DFT results

Crystal	Symmetry	System	Functional	Remark	Result
VNbMoP$_3$	R3	+1.6% biaxial strain parallel to (0001), zero out-of-plane strain	SevenNet-0 (machine-learned potential)	-	total energy per atom referenced to zero strain 6.999 meV atom⁻¹; mean in-plane normal stress in the tension-positive convention 4.554 GPa
zinc-blende BeSe	F-43m	+2.25% shear strain between [001] and [110]	r2SCAN meta-GGA	-	total energy per atom referenced to zero strain 1.910 meV atom⁻¹; shearing stress 1.574 GPa
YHBr$_2$	P6$_3$/mmc	(0001) plane strained biaxially by -1.2%	r2SCAN+D3(BJ)	-	total energy per atom referenced to zero strain 2.542 meV atom⁻¹; mean in-plane normal stress in the tension-positive convention -1.568 GPa
Ga3AlPAs3	P3m1	+1% biaxial strain in the (0001) plane	GFN1-xTB (tight binding)	-	total energy per atom referenced to zero strain 1.789 meV atom⁻¹; mean in-plane normal stress in the tension-positive convention 1.239 GPa
Al$_4$P$_3$As	P$\bar{4}$m2	(001) plane strained biaxially by -1%	MACE-MPA-0 (machine-learned potential)	-	total energy per atom referenced to zero strain 1.524 meV atom⁻¹; mean in-plane normal stress in the tension-positive convention -1.149 GPa
platinum pernitride	Pa$\bar{3}$	[001] axis strained by +1.5%, remaining dimensions unchanged	DFT (PBEsol)	-	total energy per atom referenced to zero strain 4.790 meV atom⁻¹; uniaxial stress (+ tensile, − compressive) 10.82 GPa
antifluorite magnesium silicide	-	shear strain of +1.5% between the [001] and [110] directions	r2SCAN meta-GGA	-	total energy per atom referenced to zero strain 0.755 meV atom⁻¹; shearing stress 0.765 GPa
PtNiCuAl$_3$	P3m1	[1$\bar{1}$00] axis strained by +2.4%, remaining dimensions unchanged	r2SCAN+rVV10	doubtful	total energy per atom referenced to zero strain 6.215 meV atom⁻¹
Na$_2$AgCl$_3$	Immm	(001) plane strained biaxially by +2%	PET-OMat-S+D3(BJ) (machine-learned potential)	-	total energy per atom referenced to zero strain 2.727 meV atom⁻¹; mean in-plane normal stress in the tension-positive convention 1.012 GPa
rock-salt AgCl	Fm-3m	+1.6% uniaxial strain along [111], other dimensions held	GFN1-xTB (tight binding)	-	total energy per atom referenced to zero strain 1.147 meV atom⁻¹; uniaxial stress (+ tensile, − compressive) 1.056 GPa
zinc selenide	-	uniaxial strain ε = -1.5% along [111]	GAM	-	total energy per atom referenced to zero strain 1.602 meV atom⁻¹; uniaxial stress (+ tensile, − compressive) -1.277 GPa
Ga$_2$Al$_2$PAs$_3$	Fmm2	(001) plane strained biaxially by +0.75%	PET-OMat-S (machine-learned potential)	-	total energy per atom referenced to zero strain 0.935 meV atom⁻¹; mean in-plane normal stress in the tension-positive convention 0.835 GPa
B2 VRu	Pm-3m	-1.5% biaxial strain in the (110) plane	SevenNet-l3i5 (machine-learned potential)	-	total energy per atom referenced to zero strain 4.488 meV atom⁻¹; mean in-plane normal stress in the tension-positive convention -3.642 GPa
CsInW2O8	P-3m1	-2% biaxial strain in the (10-10) plane	WC	-	total energy per atom referenced to zero strain 2.403 meV atom⁻¹; mean in-plane normal stress in the tension-positive convention -0.967 GPa
Au$_3$Ag$_2$	C2/m	(001) plane strained biaxially by +2.4%	r2SCAN meta-GGA	doubtful	total energy per atom referenced to zero strain 5.936 meV atom⁻¹
BC8 silicon	-	shear strain of +5.4% between the [001] and [110] directions	SCC-DFTB (tight binding)	-	total energy per atom referenced to zero strain 8.614 meV atom⁻¹; shearing stress 2.779 GPa
boron monoselenide	R$\bar{3}$m	(0001) plane strained biaxially by +1.6%	PET-MAD-S 1.6+D3(BJ) (machine-learned potential)	-	total energy per atom referenced to zero strain 6.287 meV atom⁻¹; mean in-plane normal stress in the tension-positive convention 3.985 GPa
Pt$_2$AgAu	P2/m	+2% biaxial strain parallel to (001), zero out-of-plane strain	EAM (force field)	-	total energy per atom referenced to zero strain 16.91 meV atom⁻¹; mean in-plane normal stress in the tension-positive convention 7.993 GPa
In$_2$Al$_5$As$_6$Sb	R3m	(0001) plane strained biaxially by -0.75%	r2SCAN+D3(BJ)	-	total energy per atom referenced to zero strain 1.284 meV atom⁻¹; mean in-plane normal stress in the tension-positive convention -1.126 GPa
PtCoO2	R-3m	+3% shear strain between [1-100] and [11-20]	PET-OMAD-S (machine-learned potential)	-	total energy per atom referenced to zero strain 3.204 meV atom⁻¹; shearing stress 3.339 GPa
AgAu$_2$TeSe$_3$I	Cm	[001] axis strained by +3%, remaining dimensions unchanged	r2SCAN meta-GGA	-	total energy per atom referenced to zero strain 2.348 meV atom⁻¹; uniaxial stress (+ tensile, − compressive) 0.849 GPa
silicon carbide	C2/m	uniaxial strain ε = -1.2% along [100]	GFN1-xTB (tight binding)	-	total energy per atom referenced to zero strain 1.819 meV atom⁻¹; uniaxial stress (+ tensile, − compressive) -4.221 GPa
KRb3Cl4F4	Amm2	under +3.6% shear between [001] and [100]	DFT (PBEsol)	-	total energy per atom referenced to zero strain 0.390 meV atom⁻¹; shearing stress 0.148 GPa
B2PSb	R3m	+2% uniaxial strain along [11-20]	SevenNet-l3i5+D3(BJ) (machine-learned potential)	-	total energy per atom referenced to zero strain 3.092 meV atom⁻¹; uniaxial stress (+ tensile, − compressive) 3.418 GPa
Cs$_2$SrCdCl$_6$	Fm$\bar{3}$m	(110) plane strained biaxially by +0.8%	mBEEF	-	total energy per atom referenced to zero strain 0.459 meV atom⁻¹; mean in-plane normal stress in the tension-positive convention 0.351 GPa
AlSiCN	P3m1	(11$\bar{2}$0) plane strained biaxially by -1.5%	PBEsol+D3(BJ)	-	total energy per atom referenced to zero strain 6.830 meV atom⁻¹; mean in-plane normal stress in the tension-positive convention -7.135 GPa
3R graphite (carbon)	-	uniaxial strain ε = -2% along [11$\bar{2}$0]	r2SCAN+rVV10	-	total energy per atom referenced to zero strain 12.14 meV atom⁻¹; uniaxial stress (+ tensile, − compressive) -22.64 GPa
MgSnBr$_6$	R$\bar{3}$	(0001) plane strained biaxially by -3%	SevenNet-0 (machine-learned potential)	-	total energy per atom referenced to zero strain 5.607 meV atom⁻¹; mean in-plane normal stress in the tension-positive convention -1.004 GPa
Cd$_3$ZnSe$_4$	Amm2	shear strain of +1.2% between the [010] and [100] directions	DFT (PBEsol)	-	total energy per atom referenced to zero strain 0.124 meV atom⁻¹; shearing stress 0.124 GPa
Sr$_2$Bi$_2$O$_7$	Imma	(010) plane strained biaxially by -0.5%	r2SCAN+D4	-	total energy per atom referenced to zero strain 0.472 meV atom⁻¹; mean in-plane normal stress in the tension-positive convention -1.012 GPa
Sb$_2$Se$_2$Te	R3m	uniaxial strain ε = -2% along [0001]	r2SCAN+D3(BJ)	-	total energy per atom referenced to zero strain 1.186 meV atom⁻¹; uniaxial stress (+ tensile, − compressive) -0.670 GPa
ZrGa2-type TiAl$_2$	-	shear strain of +4.5% between the [100] and [001] directions	EAM (force field)	-	total energy per atom referenced to zero strain 7.975 meV atom⁻¹; shearing stress 3.413 GPa